Crystal  Space group  Functional  Result
K3PbPu3Se8  R-3m  r²SCAN+rVV10  magnetization 0.32 T; P(EF) 100 %
ordered K0.75Na0.25H  Cmmm  r²SCAN  K 3p electron count per atom (filled states) 6.0; centroid of the occupied K 3p PDOS (E_VBM = 0) -12.84 eV; H 1s electron count per atom (filled states) 1.6; centroid of the occupied H 1s PDOS (E_VBM = 0) -0.43 eV
norsethite barium magnesium carbonate  R-3m  r²SCAN  energy separation between the two highest valence bands 0.13 eV
RbNaPuCl6  P-31c  r²SCAN+rVV10  mean atomic volume 32.4 Å³ per atom
Nb2Co3B2  C2/m  r²SCAN  magnetization M 0.00 μB per atom
baghdadite (Ca3ZrSi2O9)  -  r²SCAN shifted to the HSE06 gap  lowest photon energy with direct absorption coefficient α_dir ≥ 1 μm⁻¹ 6.55 eV; theoretical blueshift of the absorption onset from the bandgap 0.22 eV; lowest photon energy with direct absorption coefficient α_dir ≥ 10 μm⁻¹ 6.89 eV; α_dir(589 nm) 0.00 per μm; maximum theoretical PV efficiency for a 0.5-micrometer-thick absorber (direct absorption only) 0.0 %
Sc8RhZn2  C2/m  r²SCAN  elastic constant C46 1.8 GPa
NaVCl4  C2/c  r²SCAN+U+rVV10  pressure coefficient of the band gap dE_g/dP -96.5 meV/GPa; theoretical volumetric deformation potential of the energy gap 0.92 eV; theoretical hydrostatic deformation potential of the lowest direct gap (dE/d ln V) 0.94 eV; volume dependence of the magnetic moment, ∂ln m/∂ln V 0.01; inverse volume compressibility 9.6 GPa
Pt5S4  P21/c  r²SCAN  elastic constant C46 0.6 GPa
Pd4PtAu  P4/mmm  r²SCAN  modulus of rigidity 53.9 GPa; Young's modulus (Y) 148 GPa; Poisson's ratio σ 0.37; ρ 14.7 g/cc; inverse volume compressibility 190 GPa; universal anisotropic index 0.91
LiMgTl  P63/mmc  r²SCAN  bare plasma frequency ωpl 6.49 eV; √⟨v_F²⟩ 10.0 ×10⁵ m/s; interconnect figure of merit ρλ 12.2 ×10⁻¹⁶ Ω m²; lowest plasma frequency ωp 6.42 eV; maximum Drude plasma frequency 6.62 eV; electrical resistivity times electron mean free path (ρ·λ) for transport along the best axis 11.8 ×10⁻¹⁶ Ω m²
Ta3Nb4Mo  P4/mmm  r²SCAN  CIE 1976 lightness 78; CIELAB a* 1; b* value -1; C* value in CIELAB color space 1
Y4GaTe2S  P2/m  r²SCAN+rVV10  bare plasma frequency ωpl 3.24 eV; √⟨v_F²⟩ 5.21 ×10⁵ m/s; interconnect figure of merit ρλ 25.7 ×10⁻¹⁶ Ω m²; lowest plasma frequency ωp 2.67 eV; maximum Drude plasma frequency 3.53 eV; electrical resistivity times electron mean free path (ρ·λ) for transport along the best axis 21.1 ×10⁻¹⁶ Ω m²
CeCdI6  P-31m  r²SCAN+rVV10  electron effective mass for density of states calculations 31 m_0; conduction band effective density of states Nc at 300 K 4.4e+21 per cm³; energy distance from the lowest conduction band to the next 0.11 eV; valence-band hole effective mass 1.3 m_0; mdh* 2.0 m_0; valence band effective density of states Nv at 300 K 6.9e+19 per cm³
Ir2MoGa  P4/mmm  r²SCAN  dip position in the reflection spectrum 390 nm; reflectivity at the dip 52 %
Ag6ZnGa5  C2/m  r²SCAN  elastic constant C44 5.0 GPa; elastic constant C55 15.3 GPa; elastic constant C66 22.3 GPa; elastic constant C15 21.5 GPa; elastic constant C25 -10.1 GPa; elastic constant C35 11.8 GPa
Ni9Pt2Cu  P4/mmm  r²SCAN  volume dependence of the magnetic moment, ∂ln m/∂ln V 0.78; inverse volume compressibility 218 GPa
La3Au3Sb4  I-43d  r²SCAN+rVV10  mean atomic volume 26.2 Å³ per atom
C5H7Br3N2  P21/c  r²SCAN+rVV10 shifted to the HSE06 gap  principal refractive index at 589 nm (36° from a) 1.73; index of refraction along b at a wavelength of 589 nm 1.83; refractive index (589 nm, 50° from c) 1.95
CaRh2In  P4/mmm  r²SCAN  mean atomic volume 17.5 Å³ per atom
Sc2Rh5B4  Fmmm  r²SCAN  Sc 3d electron count per atom (filled states) 1.6; band center ε_3d − EF of occupied Sc states -2.52 eV; Rh 4d electron count per atom (filled states) 8.2; band center ε_4d − EF of occupied Rh states -3.87 eV; B 2p electron count per atom (filled states) 2.4; band center ε_2p − EF of occupied B states -4.50 eV
C3H5NO2SZn  P212121  r²SCAN+rVV10  modulus of rigidity 16.2 GPa; Young's modulus (Y) 39.8 GPa; Poisson's ratio σ 0.23; ρ 2.53 g/cc; inverse volume compressibility 23.9 GPa; universal anisotropic index 0.39
BiMn3(BO3)4  C2  r²SCAN+U  absolute difference between majority- and minority-spin VBM energies 0.07 eV; absolute difference between majority- and minority-spin CBM energies 0.01 eV
Ca2Cu7Ga  P-4m2  r²SCAN  CIE 1976 lightness 87; CIELAB a* 3; b* value 9; C* value in CIELAB color space 9
V6Mn5Fe  Immm  r²SCAN  Fe magnetic moment 2.60 μB
TiVMoPt  F-43m  r²SCAN  absorption cross section per particle volume (C_abs/V) for a small sphere immersed in water, 400 to 700 nm 7.4 μm²/μm³; absorption cross section per particle volume (C_abs/V) for a small sphere immersed in water, 700 to 1350 nm 2.6 μm²/μm³
Ni6Sn2Si  P-62m  r²SCAN  unscreened Drude plasma energy 3.36 eV; minimum Drude plasma frequency over polarization directions 3.12 eV; lowest plasmon energy 16.65 eV; negative of the ratio of the real to the imaginary part of the permittivity at 633 nm 0.19; αs (opaque sample) 43 %; visible light transmittance of a 10 nm film 23 %
Ti3Nb2B6  Cmmm  r²SCAN  interband part of Im ε(ω) at a photon energy of 0.5 eV 39; interband part of Im ε(ω) at a photon energy of 0.75 eV 29; interband part of Im ε(ω) at a photon energy of 1 eV 23; interband part of Im ε(ω) at a photon energy of 1.25 eV 22; interband part of Im ε(ω) at a photon energy of 1.5 eV 22; interband part of Im ε(ω) at a photon energy of 2 eV 21
V4W4Mo3  C2/m  r²SCAN  enthalpy of formation -0.10 eV per atom
Au5Zn2Al2  C2/m  r²SCAN  Au 5d electron count per atom (filled states) 9.7; band center ε_5d − EF of occupied Au states -5.27 eV; Zn 3d electron count per atom (filled states) 10; band center ε_3d − EF of occupied Zn states -7.96 eV; Al 3p electron count per atom (filled states) 2.7; band center ε_3p − EF of occupied Al states -4.65 eV
Cs2WBr2F4  I4/mmm  r²SCAN+U+rVV10  magnetization M 0.00 μB per atom
YTiBO5  C2/c  r²SCAN  E_above_hull 79 meV/atom; cohesion energy 6.93 eV per atom; ρ 4.61 g/cc